Calculated properties

amorphous SiO2 with 4.1 OH/nm², band of the Si-O stretch of OH bonded to Si (mixed with the bend of OH bonded to Si; motion of the slab's own bonds; the higher in wavenumber of 2 such; one mode per cell) at the reacting site before the step O-H* + O-SiCl3* → (O)2SiCl2* + HCl (earlier: SiCl4 binds at O-H and loses Cl as HCl), simulation cell of 1.5 nm² by rev-vdW-DF2 (remark: not checked against measurements; one small patch, and a learned potential made the glass) → out-of-plane IR intensity per cell 13 km/mol